Computed values

Si solute at the Σ9 (221)[1-10] STGB in bcc Mo, segregant areal density 1.12 nm^-2
functional: RPBE
remark: the same calculation in r2SCAN missed its lab check
segregation energy at the most stable site, relative to the most stable site in bulk Mo (negative = bound): -1.29 eV